Computed values

[HSE06] ScAl7N8 in Cm, interstitial Ar, an ordered alloy (remark: the carriers may be the host's own; a lower state may be missing; a further charge may be stable; this method missed its lab check): lowest stable charge = 0.00 e
[DD-RSH-CAM] YAG (YAG), Nb_{Al}, lattice site of multiplicity 16 and Wyckoff letter a, bonded to 6 O, bond lengths averaging 1.92 Å (remark: the carriers may be the host's own; a charge may not be stable): lowest stable charge = -2 e
[HSE06] Al2SbAs in P-4m2, H on As's site, an ordered alloy (remark: a charge may not be stable; a further charge may be stable): lowest stable charge = -2 e
[HSE06] rhombohedral antimony telluride in R-3m, rhombohedral, Ni_{Sb} (remark: a charge may not be stable; a further charge may be stable; this method missed its lab check): lowest stable charge = -2 e
[DD-RSH-CAM] Al3InP4 in P-43m, cubic, Ta_{i}, ordered phase of the alloy (remark: a lower state may be missing; this method missed its lab check): lowest stable charge = -1 e
[r2SCAN with HSE06 band edges] zirconium silicate in I41/amd, tetragonal, Mn_{Si} (remark: this method missed its lab check): lowest stable charge = -2 e
[HSE06] trigonal yttrium oxyfluoride, Re_{Y} (remark: a charge may not be stable; the carriers may be the host's own): lowest stable charge = -4 e
[DD-RSH-CAM] Al4AsSb3 in P-43m, cubic, Nb_{Al}, ordered phase of the alloy (remark: a charge may not be stable): lowest stable charge = -1 e